{"compound": "clean ruthenium (0001) surface", "system": "inhibitor layer of butanoic acid (bound by nPrCOOH → C4H7O2* + ½ H2), 1.57 nm² cell", "method": "rev-vdW-DF2//r2SCAN+rVV10", "remark": "r2SCAN+rVV10 missed its lab check on layers' densities and losses", "saturation coverage (until sites run out or further molecules gain over 1.3 eV less than the first) [molecules per nm²]": 6.3}
{"compound": "non-crystalline HfO2 with 6.7 surface OH groups per square nanometer", "system": "inhibitor layer of butanethiol (bound by BuSH + OH* → C4H9S* + H2O), 1.19 nm² cell", "method": "optB88-vdW//r2SCAN+rVV10", "remark": "r2SCAN+rVV10 missed its lab check on layers' densities and losses; one patch of a glass that a learned potential made", "saturation coverage (until sites run out or further molecules gain over 0.6 eV less than the first) [molecules per nm²]": 3.3}
{"compound": "amorphous SiO2 with 4.1 OH per nm²", "system": "inhibitor layer of pyridine (bound by pyridine → pyridine*), 1.45 nm² cell", "method": "HSE06-D3(BJ)//r2SCAN+rVV10", "remark": "r2SCAN+rVV10 missed its lab check on layers' densities and losses; one more molecule would fit; one patch of a glass that a learned potential made; the slab has a lower form; this layer may not form", "saturation coverage (until sites run out or further molecules gain over 0.5 eV less than the first) [molecules per nm²]": 1.4}
{"compound": "amorphous Al2O3 with 7.2 OH per nm²", "system": "inhibitor layer of butanoic acid (bound by nPrCOOH + OH* → C4H7O2* + H2O), 1.11 nm² cell", "method": "HSE06-D3(BJ)//r2SCAN+rVV10", "remark": "r2SCAN+rVV10 missed its lab check on layers' densities and losses; one patch of a glass that a learned potential made; the slab has a lower form", "saturation coverage (until sites run out or further molecules gain over 1.0 eV less than the first) [molecules per nm²]": 4.5}